Calculated properties

With HSE06, we obtain for a Si dangling bond (backed by three O) with added OH near the interface of nitrided SiO2 on Si(001) (5.9 Å into the amorphous SiO2 from interface 1) (remark: one site in one model; the site was built around H, so may be tight; a lower structure may be missing; not checked against measurements) a binding energy (positive if bound) relative to a free OH radical, charge 0 before and after of 5.54 eV, a binding energy (positive if bound) relative to a free OH radical (Fermi level at the VBM of Si) of 5.36 eV, a binding energy (positive if bound) relative to a free OH radical (Fermi level at mid-gap of Si) of 5.54 eV and a binding energy (positive if bound) relative to a free OH radical (Fermi level at the CBM of Si) of 5.54 eV.